Computed values

Calculations on dissolved Mo in W2C [P-31m] (rich limits set by the pure elements or spontaneous vacancies, ignoring other compounds) with PBEsol on r2SCAN geometries (remark: the same calculation in r2SCAN missed its lab check) yield a W-rich equilibrium activation enthalpy of diffusion via V_W, with its most stable site as the zero of energy of 4.64 eV and a C-rich equilibrium activation enthalpy of diffusion via V_W, with its most stable site as the zero of energy of 4.54 eV.
Calculations on solute Mn atoms in tungsten monocarbide [#187] (rich conditions defined by equilibrium with the elemental solids or by vacancy formation energies falling to zero, other intermetallic or compound phases disregarded) with RPBE on r2SCAN geometries (remark: the same calculation in r2SCAN missed its lab check) yield a W-rich equilibrium activation enthalpy of diffusion via V_W, with its most stable site as the zero of energy of 9.62 eV, a W-rich equilibrium activation enthalpy of diffusion via V_C, with its most stable site as the zero of energy of 8.56 eV, a C-rich equilibrium activation enthalpy of diffusion via V_W, with its most stable site as the zero of energy of 9.21 eV and a C-rich equilibrium activation enthalpy of diffusion via V_C, with its most stable site as the zero of energy of 9.78 eV.